Calculated properties

compound & space group & system & theory & remark & enthalpy of formation [eV per atom] & measured \\
\hline
MgZn2O3 & Imm2 & - & GGA-PBE & - & -1.8 & - \\
KNaH2S2 & Pm & - & MACE-MPA-0+D3(BJ) (machine-learned potential) & doubtful: it relaxed to a cell whose proportions differ from the given one's by over 8% & -0.8 & - \\
2H-SnS2 & P-3m1 & - & PET-OMAD-S+D3(BJ) (machine-learned potential) & - & -0.6 & formation enthalpy = -154 kJ/mol (298 K) \\
In4SbAlAs5P & Cm & - & PET-OMat-S (machine-learned potential) & - & -0.1 & - \\
YTi2NbO8 & I-4 & - & GGA-PBE & - & -3.0 & - \\
WVSe4 & Cmmm & - & GGA-PBE & - & -0.3 & - \\
InGaAl2O6 & Cm & - & MACE-MPA-0 (machine-learned potential) & - & -2.5 & - \\
ZnSe2 & P-3m1 & - & LDA & - & -0.1 & - \\
HfMn6Sn4Ge2 & P6/mmm & - & SCAN & doubtful: it includes the strain energy of another functional's geometry & -0.2 & - \\
Si3As4 & P31c & - & PET-OMat-S (machine-learned potential) & - & 0.1 & - \\
RuPdNi2Ge4 & Pm & - & LDA & - & -0.4 & - \\
VWGe4 & Pmc2_1 & - & PET-OMat-S (machine-learned potential) & - & 0.0 & - \\
PbTe2O5 & P2_1/c & - & GGA-PBEsol & - & -1.1 & - \\
MoMnPb2Sn2 & C222 & - & GGA-PBE & - & 0.2 & - \\
ordered Na0.5Li0.5Ta0.5Nb0.5O3 & R3 & - & MACE-MPA-0+D3(BJ) (machine-learned potential) & - & -2.8 & - \\
6H-GeC & - & initial symmetry P63mc, configuration 2 & revPBE & doubtful: it includes the strain energy of another functional's geometry & 0.5 & - \\